[DFT-r2SCAN] CN in Pnnm: hole mass (harmonic mean over directions) = 0.602 m_e
[HSEsol] V2PdLi in P4/mmm (remark: doubtful): mean Fermi velocity = 4.597 10⁵ m/s
[DFT-PBEsol] ordered PbHg1.5Zn0.5S3 in P3m1: hole mass (harmonic mean over directions) = 0.305 m_e
[DFT-PBEsol] Zr4NiIn in P4/mcc, at 6 GPa (remark: doubtful): refractive index at 589 nm = 2.458
[DFT (LDA)] FeCuSi in Cmcm: net moment = 0.0 μB/atom
[PBEsol+DMFT] Mo3TaC2N2 in R-3m: largest lasting moment of a d shell in the paramagnet = 0.219 μB, largest instantaneous moment of a d shell = 1.744 μB, mass enhancement of the quasiparticles = 1.169
[DFT-PBEsol] Li2CdSiS2Se2 in Cc, -0.75% biaxial strain in the (001) plane: mean electron mass = 0.22 m_e
[rev-vdW-DF2] HfPt2Se4Te2 in Cm, +1% biaxial strain in the (001) plane: calculated band gap = 0.0 eV
[MACE-MPA-0 (machine-learned potential)] Ge3Sb2Se2Te4 in R3m (remark: doubtful: it includes the strain energy of another functional's geometry): energy of formation = -0.1 eV/atom
[GW (G₀W₀@r2SCAN)] Cd6S5Te in R3, +1% uniaxial strain along [1-100], other dimensions held: calculated band gap = 1.9 eV
[DFT-HSE06] Mo3Ge in P63/mmc: calculated band gap = 0.0 eV; vs measured: Mo3Ge (A15, Pm-3n): band gap = 0 eV (a metal, no gap)
[PET-MAD-S 1.6 (machine-learned potential)] WSe3O12 in C2, +2% uniaxial strain along [001]: energy relative to the unstrained cell = 3.042 meV/atom, uniaxial stress, positive in tension = 5.037 GPa